{"formula": "Zr3Ti2NbSn2Pb", "sg": "Amm2", "xc": "OFR2", "remark": "doubtful: it includes the strain energy of another functional's geometry", "energy of mixing from Zr3Ti3Sn2Pb and Zr3Nb3Sn2Pb in the P-62m structure [meV/atom]": -19.18}
{"formula": "Zr3TiNb2Sn2Pb", "sg": "Amm2", "xc": "OFR2", "remark": "doubtful: it includes the strain energy of another functional's geometry", "energy of mixing from Zr3Ti3Sn2Pb and Zr3Nb3Sn2Pb in the P-62m structure [meV/atom]": -14.93}